ωB97X-D3(BJ) run on pre-reaction complex of the gas-phase insertion Nb(CH₃)₃Cl₂ + SiCl₂ → Nb(SiCl₃)(CH₃)₃Cl, singlet state finished: scissile Nb–Cl bond distance = 2.72 angstrom, Mayer bond index of the Nb-Cl bond that the reaction cleaves = 0.47, Nb–Si separation for the bond created by the reaction = 3.33 angstrom, MBO(Nb–Si) for the bond formed during the reaction = 0.05, Si–Cl separation for the bond created by the reaction = 2.21 angstrom, MBO(Si–Cl) for the bond formed during the reaction = 0.84
ωB97X-D3(BJ) run on gas-phase protonolysis TS for NbCl₄F + HF → NbCl₃F₂ + HCl, singlet-state reaction finished: Nb···Cl separation in the bond undergoing cleavage = 2.60 angstrom, Mayer bond order (MBO) of the Nb–Cl bond being broken = 0.59, H···F separation in the bond undergoing cleavage = 1.20 angstrom, Mayer bond order (MBO) of the H–F bond being broken = 0.38, d(Nb–F) of the forming bond = 2.09 angstrom, Mayer bond index for the forming Nb-F bond = 0.49